triclinic Ca2CoPtO6 (P-1) was studied in r²SCAN+U, where its plasma frequency equals 1.05 eV, its root mean square (RMS) electron velocity on the Fermi surface equals 0.95 ×10⁵ m/s, its interconnect figure of merit ρλ equals 46.6 ×10⁻¹⁶ Ω m², its ω_p,min equals 0.64 eV, its largest principal value of ω_p equals 1.31 eV and its ρλ along the most favorable axis equals 31.0 ×10⁻¹⁶ Ω m².
V4Mo5Cr (P4/mmm) was studied in r²SCAN, where its plasma frequency equals 6.86 eV, its root mean square (RMS) electron velocity on the Fermi surface equals 6.93 ×10⁵ m/s, its interconnect figure of merit ρλ equals 7.82 ×10⁻¹⁶ Ω m², its ω_p,min equals 6.31 eV, its largest principal value of ω_p equals 7.12 eV and its ρλ along the most favorable axis equals 7.24 ×10⁻¹⁶ Ω m².
Within r²SCAN, orthorhombic Sc5Ir6Zn (Immm) is found to have a plasma frequency of 4.93 eV, a root mean square (RMS) electron velocity on the Fermi surface of 6.94 ×10⁵ m/s, an interconnect figure of merit ρλ of 15.4 ×10⁻¹⁶ Ω m², an ω_p,min of 4.74 eV, a largest principal value of ω_p of 5.22 eV and a ρλ along the most favorable axis of 14.3 ×10⁻¹⁶ Ω m².
tetragonal Ag3Au4Al (P4/mmm) was studied in r²SCAN, where its plasma frequency equals 7.34 eV, its root mean square (RMS) electron velocity on the Fermi surface equals 11.6 ×10⁵ m/s, its interconnect figure of merit ρλ equals 11.1 ×10⁻¹⁶ Ω m², its ω_p,min equals 7.04 eV, its largest principal value of ω_p equals 7.49 eV and its ρλ along the most favorable axis equals 10.1 ×10⁻¹⁶ Ω m².
Within r²SCAN, tetragonal W4SiB (P4/mcc) is found to have a plasma frequency of 5.20 eV, a root mean square (RMS) electron velocity on the Fermi surface of 5.31 ×10⁵ m/s, an interconnect figure of merit ρλ of 10.3 ×10⁻¹⁶ Ω m², an ω_p,min of 4.24 eV, a largest principal value of ω_p of 6.71 eV and a ρλ along the most favorable axis of 6.17 ×10⁻¹⁶ Ω m².
AgAu2SnTe4 (I-42m) was studied in r²SCAN+rVV10, where its plasma frequency equals 3.05 eV, its root mean square (RMS) electron velocity on the Fermi surface equals 5.02 ×10⁵ m/s, its interconnect figure of merit ρλ equals 29.0 ×10⁻¹⁶ Ω m², its ω_p,min equals 2.92 eV, its largest principal value of ω_p equals 3.12 eV and its ρλ along the most favorable axis equals 27.9 ×10⁻¹⁶ Ω m².
tetragonal LaNbAsO (P4/nmm) was studied in r²SCAN, where its plasma frequency equals 2.94 eV, its root mean square (RMS) electron velocity on the Fermi surface equals 4.78 ×10⁵ m/s, its interconnect figure of merit ρλ equals 31.5 ×10⁻¹⁶ Ω m², its ω_p,min equals 0.25 eV, its largest principal value of ω_p equals 3.60 eV and its ρλ along the most favorable axis equals 21.2 ×10⁻¹⁶ Ω m².
Within r²SCAN, tetragonal YScRuRh (P4mm) is found to have a plasma frequency of 5.51 eV, a root mean square (RMS) electron velocity on the Fermi surface of 6.67 ×10⁵ m/s, an interconnect figure of merit ρλ of 11.6 ×10⁻¹⁶ Ω m², an ω_p,min of 5.41 eV, a largest principal value of ω_p of 5.71 eV and a ρλ along the most favorable axis of 11.1 ×10⁻¹⁶ Ω m².
tetragonal PdAg2 (I4/mmm) was studied in r²SCAN, where its plasma frequency equals 7.28 eV, its root mean square (RMS) electron velocity on the Fermi surface equals 9.77 ×10⁵ m/s, its interconnect figure of merit ρλ equals 9.70 ×10⁻¹⁶ Ω m², its ω_p,min equals 7.24 eV, its largest principal value of ω_p equals 7.30 eV and its ρλ along the most favorable axis equals 9.04 ×10⁻¹⁶ Ω m².
Within r²SCAN, Mn2GaS4 (Fd-3m) is found to have a plasma frequency of 1.95 eV, a root mean square (RMS) electron velocity on the Fermi surface of 2.93 ×10⁵ m/s, an interconnect figure of merit ρλ of 39.8 ×10⁻¹⁶ Ω m² and a transport spin polarisation of 78 %.
tetragonal LaIrSiH (P4/nmm) was studied in r²SCAN, where its plasma frequency equals 3.43 eV, its root mean square (RMS) electron velocity on the Fermi surface equals 4.34 ×10⁵ m/s, its interconnect figure of merit ρλ equals 19.2 ×10⁻¹⁶ Ω m², its ω_p,min equals 3.32 eV, its largest principal value of ω_p equals 3.49 eV and its ρλ along the most favorable axis equals 17.5 ×10⁻¹⁶ Ω m².
Within r²SCAN, orthorhombic TiPtIn2 (Cmcm) is found to have a plasma frequency of 2.66 eV, a root mean square (RMS) electron velocity on the Fermi surface of 4.24 ×10⁵ m/s, an interconnect figure of merit ρλ of 31.6 ×10⁻¹⁶ Ω m², an ω_p,min of 2.16 eV, a largest principal value of ω_p of 3.34 eV and a ρλ along the most favorable axis of 21.4 ×10⁻¹⁶ Ω m².
tetragonal YAu2Ge2 (I4/mmm) was studied in r²SCAN, where its plasma frequency equals 5.05 eV, its root mean square (RMS) electron velocity on the Fermi surface equals 8.77 ×10⁵ m/s, its interconnect figure of merit ρλ equals 17.3 ×10⁻¹⁶ Ω m², its ω_p,min equals 4.93 eV, its largest principal value of ω_p equals 5.28 eV and its ρλ along the most favorable axis equals 14.8 ×10⁻¹⁶ Ω m².
tetragonal NbCoIrGa (I-4m2) was studied in r²SCAN, where its plasma frequency equals 2.35 eV, its root mean square (RMS) electron velocity on the Fermi surface equals 3.61 ×10⁵ m/s, its interconnect figure of merit ρλ equals 36.8 ×10⁻¹⁶ Ω m², its ω_p,min equals 1.62 eV, its largest principal value of ω_p equals 3.38 eV and its ρλ along the most favorable axis equals 18.8 ×10⁻¹⁶ Ω m².
tetragonal TaRuRh2 (P4/mmm) was studied in r²SCAN, where its plasma frequency equals 6.15 eV, its root mean square (RMS) electron velocity on the Fermi surface equals 5.23 ×10⁵ m/s, its interconnect figure of merit ρλ equals 7.52 ×10⁻¹⁶ Ω m², its ω_p,min equals 5.82 eV, its largest principal value of ω_p equals 6.77 eV and its ρλ along the most favorable axis equals 6.56 ×10⁻¹⁶ Ω m².
hexagonal BaPd3Pt2 (P6/mmm) was studied in r²SCAN, where its plasma frequency equals 4.22 eV, its root mean square (RMS) electron velocity on the Fermi surface equals 4.17 ×10⁵ m/s, its interconnect figure of merit ρλ equals 12.4 ×10⁻¹⁶ Ω m², its ω_p,min equals 3.30 eV, its largest principal value of ω_p equals 5.63 eV and its ρλ along the most favorable axis equals 7.16 ×10⁻¹⁶ Ω m².